DFT results

PBE+U gives GdNi9Sn2 (space group P4/mbm) a volume of 13.7 Å³ per atom. PET-OMat-S (machine-learned potential) predicts that Mn3Co3Ni2N2 (space group P-4m2) has a bulk modulus of 109 GPa. r2SCAN+D3(BJ) predicts that BiSb3Se6 (space group R3m) (applied [1-100]–[0001] shear of +1.5%) has an energy relative to the unstrained cell of 0.394 meV/atom and a shear stress of 0.313 GPa. DFT-r2SCAN gives RhNiCuAl3 (space group Cmcm) a density of 6.542 g/cm³, a mean distance to the nearest neighbour of 2.463 Å, a lattice constant a of 4.251 Å, a lattice constant b of 8.497 Å, a lattice constant c of 8.604 Å and a mean distance from the Rh site to its 14 nearest neighbours of 2.741 Å.